First-principles data

According to rev-vdW-DF2, the band of the Si-H stretch of SiH3 bonded to O (the 3rd highest in wavenumber of 3 such; one mode per cell) at the reacting site before the step O-H* + O-SiH3* → (O)2SiH2* + H2 (earlier: SiH3(NiPr2) binds at O-H and loses NiPr2 as HNiPr2) on amorphous InGaZnO4 surface model (OH coverage = 6.9 nm⁻²) (1.2 nm² surface cell) (remark: such values missed their lab check in r2SCAN+rVV10; one small patch, and a learned potential made the glass) has a harmonic vibrational wavenumber ν̃ of 2063 cm^-1.